First-principles data

When a single magnesium atom on the (110) face of rhodium is calculated with PBEsol, the distance to the nearest Rh atom (at the easiest hop's saddle) is 2.49 Å, the height above the clean surface's outermost atom (at the easiest hop's saddle) is 1.44 Å, the Bader charge (at the easiest hop's saddle) is 1.29 e and the magnitude of its Hirshfeld spin moment (at the easiest hop's saddle) is 0.00 μB.